According to VASP (PBE+U), GaN doped with beryllium has a decimal logarithm of the coefficient of hole capture of -4.56 cm³/s and a Cn,rad of 0.311 10⁻¹³ cm³/s.